Simulation summary

compound	space group	functional	remark	E_mix (ref. In2PO5 and In2AsO5, both P-1) [meV/atom]
In4AsPO10	P1, triclinic	optB88-vdW	doubtful: it includes the strain energy of another functional's geometry	4.315